Calculated properties

Calculations on gaseous TeO2(OH)2 (name: dihydroxodioxotellurium) with G0W0@ωB97X-D3(BJ)//ωB97X-D3(BJ) yield a binding energy of occupied level 1 (counted from the highest, with levels of like energy grouped) of 12.0 eV.
With rev-vdW-DF2//r²SCAN+rVV10, we obtain for the etch step (*N)(*O)2Si(NH2) + HF(g) + H2O(g) → (*N)(*O)SiF(NH2) + *OH + H2O(g) (HF breaking the Si-O back bond, with H2O as the proton's relay) on amorphous Si2N2O surface with 1.7 NH2/nm², 3.4 OH/nm² and 3.4 NH/nm² (site: Si, initial bonds: O 1.63 Å, O 1.64 Å, N 1.71 Å, N 1.72 Å, bond broken: 1.63 Å, cell area: 1.18 nm²) (remark: r2SCAN+rVV10 missed its lab check on barriers; a higher saddle may lie on the way; a lower path may exist; its edge-sharing tetrahedra may be unusually reactive; one patch of a glass that a learned potential made; one site of one small amorphous model; the surface is metastable, as it has a lower form) an activation barrier (from the adsorbed state) of 1.03 eV, a transition-state energy (relative to the separated reactants) of -0.58 eV and a reverse barrier (from the adsorbed products) of 0.56 eV.